{"compound": "V_Mo in the near-interface region of amorphous HfO2 on a MoS2 monolayer", "system": "3.0 Å into the monolayer MoS2 from interface 1, at a site bonded to 6 S", "method": "HSE06+D3(BJ)", "remark": "one site in one model; a metastable level; includes a wider rearrangement of the stack; the carrier is trapped on other atoms nearby; not converged with the cell's size; this method missed its lab check", "transition level above valence band of monolayer MoS2 (0/-1) [eV]": 1.60, "transition level below conduction band of monolayer MoS2 (0/-1) [eV]": 0.52, "transition level above valence band of amorphous HfO2 (0/-1) [eV]": 2.42, "transition level below conduction band of amorphous HfO2 (0/-1) [eV]": 3.14}
{"compound": "near-interface oxygen interstitial in a-SiO2/ML-MoS2", "system": "0.1 Å into the monolayer MoS2 from interface 1, bonded to 1 S at charge 0, bonded to 1 S at charge -2", "method": "HSE06+D3(BJ)", "remark": "one site in one model; one charge is only metastable; a charge may be bound only by the small cell; this method missed its lab check", "transition level above valence band of monolayer MoS2 (0/-1) [eV]": 2.22, "transition level below conduction band of monolayer MoS2 (0/-1) [eV]": -0.10, "transition level above valence band of amorphous SiO2 (0/-1) [eV]": 4.92, "transition level below conduction band of amorphous SiO2 (0/-1) [eV]": 2.55}